Calculations on an isolated pair of neutral Mo and Ir atoms (lowest electronic state found, head-on collision, by centre-of-mass energy) with scalar-relativistic LDA (remark: not checked against measurements; lacks spin-orbit coupling, which matters here) yield a turning-point distance for a collision energy of 1 eV of 1.637 Å, a turning-point distance for a collision energy of 3 eV of 1.601 Å, a turning-point distance for a collision energy of 10 eV of 1.510 Å, a turning-point distance for a collision energy of 30 eV of 1.368 Å and a turning-point distance for a collision energy of 100 eV of 1.161 Å.
Calculations on the oxygen–lutetium neutral-atom pair in isolation (head-on impact, CM-frame energies, lowest electronic state obtained) with scalar-relativistic r2SCAN (remark: not checked against measurements) yield a turning-point distance for a collision energy of 1000 eV of 0.4711 Å and a turning-point distance for a collision energy of 3000 eV of 0.3206 Å.
Calculations on the magnesium–krypton neutral-atom pair in isolation (head-on impact, CM-frame energies, lowest electronic state obtained) with scalar-relativistic CCSD(T) (remark: not checked against measurements) yield a turning-point distance for a collision energy of 1 eV of 2.455 Å, a turning-point distance for a collision energy of 3 eV of 2.016 Å, a turning-point distance for a collision energy of 10 eV of 1.634 Å, a turning-point distance for a collision energy of 30 eV of 1.317 Å, a turning-point distance for a collision energy of 100 eV of 0.964 Å and a turning-point distance for a collision energy of 300 eV of 0.708 Å.
With scalar-relativistic r2SCAN, we obtain for an isolated pair of neutral He and I atoms (lowest electronic state found, head-on collision, by centre-of-mass energy) (remark: not checked against measurements) a turning-point distance for a collision energy of 1 eV of 1.978 Å, a turning-point distance for a collision energy of 3 eV of 1.636 Å, a turning-point distance for a collision energy of 10 eV of 1.267 Å, a turning-point distance for a collision energy of 30 eV of 0.970 Å, a turning-point distance for a collision energy of 100 eV of 0.699 Å and a turning-point distance for a collision energy of 300 eV of 0.475 Å.
Calculations on an isolated pair of neutral F and Ge atoms (lowest electronic state found, head-on collision, by centre-of-mass energy) with scalar-relativistic r2SCAN (remark: not checked against measurements) yield a turning-point distance for a collision energy of 1000 eV of 0.4135 Å and a turning-point distance for a collision energy of 3000 eV of 0.2694 Å.
Calculations on the sodium–xenon neutral-atom pair in isolation (head-on impact, CM-frame energies, lowest electronic state obtained) with scalar-relativistic PBE0 (remark: not checked against measurements; the basis may hold a barely bound electron too tightly) yield a turning-point distance for a collision energy of 3000 eV of 0.3498 Å.
Calculations on the osmium–lead neutral-atom pair in isolation (head-on impact, CM-frame energies, lowest electronic state obtained) with scalar-relativistic CCSD(T) (remark: not checked against measurements) yield a turning-point distance for a collision energy of 300 eV of 1.045 Å.
With scalar-relativistic PBE0, we obtain for the chlorine–strontium neutral-atom pair in isolation (head-on impact, CM-frame energies, lowest electronic state obtained) (remark: not checked against measurements) a turning-point distance for a collision energy of 1 eV of 1.871 Å, a turning-point distance for a collision energy of 3 eV of 1.796 Å, a turning-point distance for a collision energy of 10 eV of 1.625 Å, a turning-point distance for a collision energy of 30 eV of 1.378 Å, a turning-point distance for a collision energy of 100 eV of 1.063 Å and a turning-point distance for a collision energy of 300 eV of 0.793 Å.
With scalar-relativistic PBE0, we obtain for the gallium–antimony neutral-atom pair in isolation (head-on impact, CM-frame energies, lowest electronic state obtained) (remark: not checked against measurements) a turning-point distance for a collision energy of 1 eV of 1.963 Å, a turning-point distance for a collision energy of 3 eV of 1.833 Å, a turning-point distance for a collision energy of 10 eV of 1.621 Å, a turning-point distance for a collision energy of 30 eV of 1.382 Å, a turning-point distance for a collision energy of 100 eV of 1.113 Å and a turning-point distance for a collision energy of 300 eV of 0.886 Å.
Calculations on the krypton–technetium neutral-atom pair in isolation (head-on impact, CM-frame energies, lowest electronic state obtained) with scalar-relativistic LDA (remark: not checked against measurements) yield a turning-point distance for a collision energy of 1000 eV of 0.642 Å and a turning-point distance for a collision energy of 3000 eV of 0.4616 Å.
Calculations on an isolated pair of neutral Zn and Ag atoms (lowest electronic state found, head-on collision, by centre-of-mass energy) with scalar-relativistic PBE0 (remark: not checked against measurements) yield a turning-point distance for a collision energy of 1 eV of 1.996 Å, a turning-point distance for a collision energy of 3 eV of 1.833 Å, a turning-point distance for a collision energy of 10 eV of 1.601 Å, a turning-point distance for a collision energy of 30 eV of 1.365 Å, a turning-point distance for a collision energy of 100 eV of 1.102 Å and a turning-point distance for a collision energy of 300 eV of 0.855 Å.
With scalar-relativistic CCSD(T), we obtain for the iron–krypton neutral-atom pair in isolation (head-on impact, CM-frame energies, lowest electronic state obtained) (remark: not checked against measurements) a turning-point distance for a collision energy of 30 eV of 1.315 Å, a turning-point distance for a collision energy of 100 eV of 1.029 Å, a turning-point distance for a collision energy of 300 eV of 0.801 Å, a turning-point distance for a collision energy of 1000 eV of 0.573 Å and a turning-point distance for a collision energy of 3000 eV of 0.3965 Å.
With scalar-relativistic LDA, we obtain for the molybdenum–rhodium neutral-atom pair in isolation (head-on impact, CM-frame energies, lowest electronic state obtained) (remark: not checked against measurements) a turning-point distance for a collision energy of 1000 eV of 0.682 Å and a turning-point distance for a collision energy of 3000 eV of 0.4836 Å.
Calculations on the chlorine–lead neutral-atom pair in isolation (head-on impact, CM-frame energies, lowest electronic state obtained) with scalar-relativistic ωB97M-V (remark: not checked against measurements; lacks spin-orbit coupling, which matters here) yield a turning-point distance for a collision energy of 1 eV of 1.864 Å, a turning-point distance for a collision energy of 3 eV of 1.793 Å, a turning-point distance for a collision energy of 10 eV of 1.636 Å, a turning-point distance for a collision energy of 30 eV of 1.417 Å and a turning-point distance for a collision energy of 100 eV of 1.125 Å.
Calculations on the aluminum–chromium neutral-atom pair in isolation (head-on impact, CM-frame energies, lowest electronic state obtained) with scalar-relativistic CCSD(T) (remark: not checked against measurements) yield a turning-point distance for a collision energy of 1 eV of 1.931 Å, a turning-point distance for a collision energy of 3 eV of 1.744 Å, a turning-point distance for a collision energy of 300 eV of 0.656 Å, a turning-point distance for a collision energy of 1000 eV of 0.4325 Å and a turning-point distance for a collision energy of 3000 eV of 0.2832 Å.
Calculations on the oxygen–krypton neutral-atom pair in isolation (head-on impact, CM-frame energies, lowest electronic state obtained) with scalar-relativistic MP2 (remark: not checked against measurements) yield a turning-point distance for a collision energy of 1 eV of 2.120 Å, a turning-point distance for a collision energy of 3 eV of 1.475 Å, a turning-point distance for a collision energy of 10 eV of 1.258 Å, a turning-point distance for a collision energy of 30 eV of 1.063 Å, a turning-point distance for a collision energy of 100 eV of 0.844 Å and a turning-point distance for a collision energy of 300 eV of 0.634 Å.
Calculations on the lutetium–osmium neutral-atom pair in isolation (head-on impact, CM-frame energies, lowest electronic state obtained) with scalar-relativistic CCSD(T) (remark: not checked against measurements; lacks spin-orbit coupling, which matters here; less sure, as one determinant describes the pair poorly) yield a turning-point distance for a collision energy of 1 eV of 1.789 Å and a turning-point distance for a collision energy of 3 eV of 1.721 Å.
With scalar-relativistic MP2, we obtain for an isolated pair of neutral V and Zr atoms (lowest electronic state found, head-on collision, by centre-of-mass energy) (remark: not checked against measurements; less sure, as one determinant describes the pair poorly; far from CCSD(T), as second order isn't enough) a turning-point distance for a collision energy of 1 eV of 1.516 Å and a turning-point distance for a collision energy of 3 eV of 1.483 Å.
With scalar-relativistic r2SCAN, we obtain for the helium–beryllium neutral-atom pair in isolation (head-on impact, CM-frame energies, lowest electronic state obtained) (remark: not checked against measurements) a turning-point distance for a collision energy of 1000 eV of 0.0790 Å.
Calculations on the gallium–bromine neutral-atom pair in isolation (head-on impact, CM-frame energies, lowest electronic state obtained) with scalar-relativistic PBE0 (remark: not checked against measurements) yield a turning-point distance for a collision energy of 1 eV of 1.718 Å, a turning-point distance for a collision energy of 3 eV of 1.653 Å, a turning-point distance for a collision energy of 10 eV of 1.505 Å, a turning-point distance for a collision energy of 30 eV of 1.299 Å, a turning-point distance for a collision energy of 100 eV of 1.033 Å and a turning-point distance for a collision energy of 300 eV of 0.809 Å.
With scalar-relativistic PBE0, we obtain for the thallium–bismuth neutral-atom pair in isolation (head-on impact, CM-frame energies, lowest electronic state obtained) (remark: not checked against measurements) a turning-point distance for a collision energy of 300 eV of 1.086 Å, a turning-point distance for a collision energy of 1000 eV of 0.824 Å and a turning-point distance for a collision energy of 3000 eV of 0.614 Å.
With scalar-relativistic MP2, we obtain for the yttrium–lanthanum neutral-atom pair in isolation (head-on impact, CM-frame energies, lowest electronic state obtained) (remark: not checked against measurements) a turning-point distance for a collision energy of 1000 eV of 0.706 Å and a turning-point distance for a collision energy of 3000 eV of 0.504 Å.
With scalar-relativistic ωB97M-V, we obtain for an isolated pair of neutral Fe and Tc atoms (lowest electronic state found, head-on collision, by centre-of-mass energy) (remark: not checked against measurements) a turning-point distance for a collision energy of 1 eV of 1.817 Å, a turning-point distance for a collision energy of 3 eV of 1.602 Å, a turning-point distance for a collision energy of 10 eV of 1.399 Å, a turning-point distance for a collision energy of 30 eV of 1.218 Å, a turning-point distance for a collision energy of 100 eV of 0.998 Å and a turning-point distance for a collision energy of 300 eV of 0.797 Å.
With scalar-relativistic LDA, we obtain for an isolated pair of neutral Cr and Ba atoms (lowest electronic state found, head-on collision, by centre-of-mass energy) (remark: not checked against measurements) a turning-point distance for a collision energy of 1000 eV of 0.615 Å and a turning-point distance for a collision energy of 3000 eV of 0.4411 Å.